InGaZnO4 (amorphous, quench rate = 3 K/ps), Zn atom (bonded to 4 O and 1 H; to 4 O without the defect; 1.84 Å from the defect) at an O vacancy holding one H (charge -1; as H on metal; the missing O was bonded to 2 Ga and 2 Zn; nearest metals Zn at 1.3 Å, Zn at 1.6 Å, Ga at 2.3 Å, In at 2.8 Å and Ga at 3.2 Å) by DFT (r2SCAN) (remark: such values missed their lab check; a learned potential made the glass; it may ionize in a larger cell; metals trap two of the electrons, and in HSE06 such forms are almost never as stable as charge +1) -> quadrupole coupling C_Q of ⁶⁷Zn -10.1 MHz, field-gradient asymmetry η 0.50